[hybrid DFT (HSE06)] BaNiO2 [Cmcm], +2.4% biaxial strain in the (100) plane (remark: doubtful: two programs disagree under PBEsol): E_strained − E_unstrained = 9.332 meV/atom
[DFT-PBEsol] BaO3Pt [Cmcm] (remark: doubtful): average electron effective mass = 2.18 m_e